Q: What does DFT (r2SCAN) give for gallium antimonide (110) with a gallium overlayer?
A: The specific interface energy γi is 0.57 J/m^2.

Q: What does DFT (r2SCAN) give for AlGaN2(0001) with a copper overlayer?
A: The specific interface energy γi is 1.70 J/m^2.